Within r²SCAN, CuZr32Te31 (Cm) is found to have a bulk modulus B0 of 90 GPa.
The (111) surface of beta-ZrSi (Cmcm) (sites: 1) was studied in RPA, on RPBE's structures, where its RPA adsorption energy of H equals -0.24 eV.
LiSn4Se5 (I4/m) was studied in r2SCAN+rVV10, where its magnetization M equals 0.0 μ_B/atom.
Within r2SCAN+rVV10, the (010) surface of SrCaCu (Cmcm) is found to have an electron work function of 2.5 eV.